Calculated properties

Calculations on PuPbO5 (space group C2/c) with HSE06 yield a calculated energy band gap of 1.9 eV.
With r²SCAN, we obtain for Rh3La2Ge (space group R-3m) a ρλ product along the least favorable axis of 16.9 ×10⁻¹⁶ Ω m².
Calculations on YCo2Al9 (space group P6/mmm) with r²SCAN yield an imaginary part of the interband dielectric function at 3 eV of 19 and an imaginary part of the interband dielectric function at 5 eV of 8.4.
Calculations on ScOF (space group P2_1/c) with r²SCAN yield a conduction-band effective mass at 39° from the a axis of 3.2 m_0, an effective mass of electrons at an angle of 39° to the normal of the ab plane of 7.2 m_0 and an electron effective mass along b of 14 m_0.
Calculations on PdTiP (space group P-62m) with r²SCAN yield a net magnetization of 0.2 Bohr magnetons per atom.
With r²SCAN, we obtain for LiSc(BH4)4 (space group Ccc2) an energy above the convex hull of 6 meV atom⁻¹, a cohesive energy of 3.37 eV per atom and a crystal density of 0.89 g/cm3.
With r²SCAN, we obtain for YNi9Si3 (space group C2/m) an absorption cross section per particle volume (C_abs/V) for a small sphere immersed in water, 400 to 700 nm of 19 μm²/μm³ and an absorption cross section per particle volume (C_abs/V) for a small sphere immersed in water, 700 to 1350 nm of 4.4 μm²/μm³.
With r2SCAN+U+rVV10, we obtain for Mn5CaCl12 (space group C2/m) an average Bader charge of Ca of 1.58 e, an average Bader charge of Mn of 1.45 e and an average Bader charge of Cl of -0.74 e.
With r2SCAN+U, we obtain for HfFeSr2O6 (space group P4/mmm) a minimum Fe–O interatomic distance of 1.85 Å, a minimum Hf–O interatomic distance of 2.02 Å and a minimum Sr–O interatomic distance of 2.72 Å.
Calculations on AcHg2Al2 (space group P4/nmm) with r²SCAN yield an imaginary part of the interband dielectric function at 3 eV of 19 and an imaginary part of the interband dielectric function at 5 eV of 5.0.
Calculations on HfNbTe4 (space group P-3m1) with r2SCAN+rVV10 yield a reflectivity for light of wavelength 450 nm of 29 %, a reflectivity for light of wavelength 550 nm of 32 %, a reflectivity for light of wavelength 633 nm of 45 % and a reflectivity for light of wavelength 650 nm of 48 %.
With r²SCAN, we obtain for CsTmSeO3Cl2 (space group P2_1/c) an electron occupation of the 3p subshell per chlorine atom of 5.6, an occupied Cl 3p band centre relative to the VBM of -0.61 eV, an electron occupation of the 2p subshell per oxygen atom of 4.9 and an occupied O 2p band centre relative to the VBM of -2.39 eV.